First-principles data

Within GGA-PBEsol, intermetallic YLuPt2In4 (Amm2) is found to have a volume of 21 Å³ per atom.
Within Stillinger-Weber (force field), Hg3Zn5S5Se3 (P3m1) is found to have a volume of 23 Å³ per atom.